DFT results

- orthorhombic yttrium tin silicide (YSnSi) in Fdd2, orthorhombic: PET-OMAD-S (machine-learned potential) mean atomic volume 23.4 A^3/atom
- rhombohedral titanium niobium aluminum carbide (Ti3Nb2Al2C3) in R-3m, rhombohedral, neutral vacant C site (Va_C) (next to 3 Nb and 3 Ti), 40-atom cell, from the pure elements: rMS-RPBEl (remark: doubtful: it includes the strain energy of another functional's geometry) defect formation energy 2.12 eV
- trigonal Ba3AsPO2Se6 in P3m1, trigonal: LDA (remark: doubtful: it includes the strain energy of another functional's geometry) formation enthalpy -1.41 eV/atom
- tetragonal magnesium cadmium zinc sulfide (Mg6CdZnS8) in P4/mmm, tetragonal, Bi at the S position (Bi_S) (next to 6 Mg), 1 in 16: vdW-DF2 (remark: doubtful) total spin magnetic moment of the cell 0.258 μ_B, max. atomic spin moment ms 0.083 μ_B
- Ti-Ir compound TiIr, slab model of the (010) surface, about 8 Å thick ({110} on the underlying tetragonal axes), with Pt for the outermost Ir: PBEsol calculated band gap 0.00 eV
- tetragonal Nb-Fe-Pt-Sn compound Nb2FePtSn2 in I-42d, tetragonal: r2SCAN mean atomic volume 18.9 A^3/atom
- monoclinic scandium aluminum tantalum oxide (ScAlTa2O8) in P2/m, monoclinic, Hg at the Al position (Hg_Al), 1 in 4: r2SCAN a 4.723 Å, unit-cell edge length b 3.073 Å, cell parameter along the c axis 9.449 Å, average distance from the impurity site to the 6 nearest atoms 2.209 Å, relative change in volume per atom 3.150 %
- tungsten molybdenum sulfide (WMoS4), neutral S-on-Mo antisite (S_Mo) in a sheet, 24-atom cell: HSEsol ionisation energy 5.60 eV